DFT results

crystal & space group & case & functional & remark & Fermi contact term of the ¹¹⁹Sn hyperfine interaction [MHz] & axial component b of the tin-119 hyperfine tensor (A∥ = A$_{iso}$ + 2b) [MHz] \\
\hline
rutile SnO2 & P42/mnm & Ca on Sn's site, charge +1, spin 3/2, about Cs symmetry, nucleus: Sn with 6 O at 1.97 to 2.14 Å, 2.14 Å from the atom with the most spin & DD-PBE0 on HSE06 geometries & the ground state is unsure; the isotropic part lacks core polarization & 37.2 & 1.83 \\